RbSbTe4 (space group P-1), temperature: 300 / r²SCAN+rVV10 / lattice contribution to the thermal conductivity at 300 K, maximized over direction (Boltzmann equation, r2SCAN functional): 0.62 W/(m·K) / κ_L (avg., isotopically pure, 300 K, r2SCAN-BTE): 0.47 W/(m·K) / 4-phonon to total scattering rate ratio for heat-carrying modes (phonon BTE, r2SCAN, 300 K): 9.8 % / r2SCAN BTE mean free path Λ_50 at 50% thermal conductivity accumulation at 300 K: 6.9 nm / κ_lat along the a axis at 300 K from the phonon Boltzmann equation in r2SCAN: 0.60 W/(m·K) / κ_ph(300 K) parallel to b from the Peierls–Boltzmann equation at the r²SCAN level: 0.30 W/(m·K)
Nd4TaN5 (space group C2/m) / r2SCAN meta-GGA / atomic volume: 15.3 Å3/atom